| Compound | Symmetry | System | Theory | Remark | Result |
|---|---|---|---|---|---|
| Sc2TiO5 | Cmcm | - | DFT (LDA) | doubtful: it includes the strain energy of another functional's geometry | E_f -3.73 eV per atom |
| Mg2AlBiO6 | R3 | neutral O vacancy (site 2 of 2), 40-atom cell | DFT-r2SCAN | - | average outward movement of the atoms coordinating the defect site 0.080 Å; largest displacement of a host atom 0.263 Å |
| ordered Cd0.4Zn0.6Te | #160 | substitutional Se on the Te site (site 4 of 5), substitution level 1/20 | DFT-r2SCAN | - | a-axis lattice constant 4.423 Å; lattice constant c 54.62 Å; average distance from the dopant site to its 4 nearest neighbors 2.546 Å; per-atom volume change ΔV/V0 -1.023 % |
| Hf4CN3 | P-3m1 | - | MACE-MPA-0 (machine-learned potential) | - | atomic volume 12.0 Å3/atom |
| FeO6Sr2Ta(010) surface | #14 | slab thickness = 11.2 Å | DFT-PBEsol | not the ground state | specific surface energy 1.14 J m⁻² |
| ScCuZnAl | F-43m | neutral Sc-on-Zn antisite, 32-atom cell | DFT-r2SCAN | - | mean density of states in a window of roughly ±0.4 eV centred on EF 0.374 states/eV per atom |
| Au2InSb(110) surface | #123 | slab thickness = 5.6 Å | MS-B86bl | - | workfunction 4.25 eV |
| Pt2SnU(11-20) surface | #194 | slab thickness = 8.3 Å | DFT-PBEsol | - | magnetic moment 0.44 μB/atom |
| MgTiZn2 | #225 | - | mBEEF | doubtful: it includes the strain energy of another functional's geometry | E_f -0.14 eV per atom |
| beryllium diphosphide(001) surface | #92 | slab thickness = 8.5 Å | MS2 | - | conduction band minimum below the vacuum level 4.00 eV |
| CaPbSe4Sr2 | #10 | neutral vacant Sr site (site 2 of 2), supercell of 32 atoms | SCAN+rVV10 | - | calculated widest band gap in the vicinity of the Fermi level 2.503 eV; calculated E_gap (HOMO-LUMO) 0.000 eV |
| silver tetracyanoborate | #215 | substitutional Zn on the B site, substitution level 1/4 | MACE-MPA-0 (machine-learned potential) | - | ΔE_sub 2.17 eV |